We ran HSE06 on Ta migration by the interstitial mechanism in wurtzite GaN (P63mc) (path: the lowest for long-range travel within one plane, charge +2) (remark: a rival form or path lies close; the supercell may bias an open shell's anisotropy; not checked against measurements) and found that its lowest eigenvalue of the saddle-point elastic dipole tensor relative to the orientation-averaged ground state (positive for lattice expansion) is -6.5 eV, its intermediate principal component of the activation elastic dipole, saddle point minus orientation-averaged ground state (positive if it expands the crystal) is 0.2 eV and its maximum eigenvalue of the elastic dipole difference P_saddle − ⟨Pgs⟩, with ⟨ ⟩ the average over orientations (positive = expansive) is 12.2 eV.
We ran r2SCAN on vacancy-assisted diffusion of substitutional Fe on Al sites in wurtzite aluminium nitride (path: the lowest for long-range travel within one plane, charge -3) (remark: a rival form or path lies close; the supercell may bias an open shell's anisotropy; not checked against measurements) and found that its lowest eigenvalue of the saddle-point elastic dipole tensor relative to the orientation-averaged ground state (positive for lattice expansion) is -15.2 eV, its intermediate principal component of the activation elastic dipole, saddle point minus orientation-averaged ground state (positive if it expands the crystal) is -1.6 eV and its maximum eigenvalue of the elastic dipole difference P_saddle − ⟨Pgs⟩, with ⟨ ⟩ the average over orientations (positive = expansive) is 3.9 eV.
We ran PBEsol on interstitial P diffusion in rock salt magnesium monoxide (path: the lowest for long-range travel, charge -1) (remark: not checked against measurements) and found that its lowest eigenvalue of the saddle-point elastic dipole tensor relative to the orientation-averaged ground state (positive for lattice expansion) is -4.2 eV, its intermediate principal component of the activation elastic dipole, saddle point minus orientation-averaged ground state (positive if it expands the crystal) is -3.0 eV and its maximum eigenvalue of the elastic dipole difference P_saddle − ⟨Pgs⟩, with ⟨ ⟩ the average over orientations (positive = expansive) is 15.4 eV.
When interstitial Al diffusion in monoclinic gallia (path: the lowest for long-range travel along one line, charge +3) is calculated with r2SCAN (remark: a rival form or path lies close; not checked against measurements), the lowest eigenvalue of the saddle-point elastic dipole tensor relative to the orientation-averaged ground state (positive for lattice expansion) is -9.7 eV, the intermediate principal component of the activation elastic dipole, saddle point minus orientation-averaged ground state (positive if it expands the crystal) is 4.1 eV and the maximum eigenvalue of the elastic dipole difference P_saddle − ⟨Pgs⟩, with ⟨ ⟩ the average over orientations (positive = expansive) is 6.1 eV.
We ran HSE06 on interstitial Al diffusion in baddeleyite (zirconium oxide) (path: the lowest for long-range travel within one plane, charge +3) (remark: not checked against measurements) and found that its lowest eigenvalue of the saddle-point elastic dipole tensor relative to the orientation-averaged ground state (positive for lattice expansion) is -13.0 eV, its intermediate principal component of the activation elastic dipole, saddle point minus orientation-averaged ground state (positive if it expands the crystal) is 8.3 eV and its maximum eigenvalue of the elastic dipole difference P_saddle − ⟨Pgs⟩, with ⟨ ⟩ the average over orientations (positive = expansive) is 17.9 eV.
When interstitial F diffusion in rutile tin(IV) oxide (No. 136) (path: the lowest for long-range travel along one line, charge -1) is calculated with PBEsol (remark: not checked against measurements), the lowest eigenvalue of the saddle-point elastic dipole tensor relative to the orientation-averaged ground state (positive for lattice expansion) is -2.3 eV, the intermediate principal component of the activation elastic dipole, saddle point minus orientation-averaged ground state (positive if it expands the crystal) is 1.0 eV and the maximum eigenvalue of the elastic dipole difference P_saddle − ⟨Pgs⟩, with ⟨ ⟩ the average over orientations (positive = expansive) is 3.8 eV.
When interstitial Li diffusion in sapphire (aluminium oxide) (path: the lowest for long-range travel within one plane, charge +1) is calculated with r2SCAN (remark: a rival form or path lies close; not checked against measurements), the lowest eigenvalue of the saddle-point elastic dipole tensor relative to the orientation-averaged ground state (positive for lattice expansion) is 5.6 eV, the intermediate principal component of the activation elastic dipole, saddle point minus orientation-averaged ground state (positive if it expands the crystal) is 9.0 eV and the maximum eigenvalue of the elastic dipole difference P_saddle − ⟨Pgs⟩, with ⟨ ⟩ the average over orientations (positive = expansive) is 15.2 eV.
We ran r2SCAN on B migration by the vacancy mechanism in 4H-SiC (P63mc) (path: the lowest for long-range travel within one plane, on Si's site, paired with a vacancy of Si, charge 0) (remark: a rival form or path lies close; the supercell may bias an open shell's anisotropy; not checked against measurements) and found that its lowest eigenvalue of the saddle-point elastic dipole tensor relative to the orientation-averaged ground state (positive for lattice expansion) is 1.7 eV, its intermediate principal component of the activation elastic dipole, saddle point minus orientation-averaged ground state (positive if it expands the crystal) is 26.4 eV and its maximum eigenvalue of the elastic dipole difference P_saddle − ⟨Pgs⟩, with ⟨ ⟩ the average over orientations (positive = expansive) is 31.0 eV.